DFT results

F-terminated Si(100)-(2×1), one F per dimer atom, etch step F2(g) → F (on a further Si and a further Si) + F (on a further Si), with the surface's Si-Si parted (the first reaction of F2 near the Si-Ge back bond of (*Ge)SiF3; once the site has reacted with 2 F2; Ge in place of two of the site's Si neighbours), lateral cell area of 1.18 nm² by transition-state theory on RPBE//r²SCAN+rVV10 (remark: r2SCAN+rVV10 missed its lab check on barriers; another bond may react more easily; the saddle may be that of another motion) → log10 of the reaction rate per free site (s⁻¹) from the gas at 1 Torr and 25 °C -3.2, log10 of the reaction rate per free site (s⁻¹) from the gas at 1 Torr and 250 °C -0.5, log10 of the reaction rate per free site (s⁻¹) from the gas at 1 Torr and 600 °C 1.2
α-cristobalite SiO₂(101) with 4.9 single Si-OH groups per nm², reaction O-SiMe2(NMe2)* + NH2 → O-SiMe(NMe2)(CH2)* + NH3 (hydrogen abstraction by a radical; following O-H* + SiMe2(NMe2)2 → O-SiMe2(NMe2)* + HNMe2; the grafted Si is bonded to one O of the surface), 1.63 nm² slab cell by transition-state theory on HSE06-D3(BJ)//r²SCAN+rVV10 (remark: not checked against measurements; depends on whether the radical takes a hydrogen bond) → log10 of the reaction rate per free site in s⁻¹ from the gas at 1 Torr and 100 °C 0.6, log10 of the reaction rate per free site in s⁻¹ from the gas at 1 Torr and 200 °C 1.2, log10 of the reaction rate per free site in s⁻¹ from the gas at 1 Torr and 300 °C 1.6, log10 of the reaction rate per free site in s⁻¹ from the gas at 1 Torr and 400 °C 1.9, log10(k/s⁻¹) from the adsorbed state at 100 °C 7.3, log10(k/s⁻¹) from the adsorbed state at 200 °C 8.3